## AuPd in C2/m, Zn incorporated on the Au sublattice, substitution level 1/18
MS-B86bl results
remark: doubtful: it includes the strain energy of another functional's geometry
substitutional energy: -1.1 eV

## Ta2VO6 in P-31m, (11-20) surface, 10.3 Å film
r2SCAN results
mean nearest-neighbour (NN) spacing: 1.951 Å
vertical distance between the film's topmost and bottommost nuclei: 9.848 Å
minimum nearest-neighbour distance: 1.836 Å

## RuTaB in Pmma, neutral vacancy on the Ta sublattice (11-fold site), 36-atom supercell
SOGGA11 results
density of states N(E) averaged over approximately E$_{F}$ ± 0.4 eV: 0.358 states/eV per atom

## Mg2NiAu4 in I4/mmm, neutral Ni-on-Au antisite, 28-atom cell
r2SCAN results
average outward breathing displacement of the defect's nearest neighbours: -0.073 Å
max. displacement of host atoms: 0.099 Å

## Cd$_{3}$MgTe$_{4}$(010) slab in Cm, 9.2 Å thick film
HSE06 results
mean nearest-neighbour (NN) spacing: 2.771 Å
vertical distance between the film's topmost and bottommost nuclei: 7.405 Å
minimum nearest-neighbour distance: 2.728 Å

## VSe$_{2}$H in R3m, two-dimensional crystal, 2-layer
r2SCAN+D3(BJ) results
cleavage energy: 0.5 J/m²

## Ti$_{4}$GeN$_{2}$ in Cmcm, Sn incorporated on the Ti sublattice (14-fold site), substitution level 1/24
r2SCAN+SOC results
remark: doubtful: it includes the strain energy of another functional's geometry
substitutional energy: 4.2 eV

## Al$_{5}$CoRh$_{4}$(110) slab in P4/mmm, 8.3 Å thick film
PBEsol results
calculated bandgap energy: 0.0 eV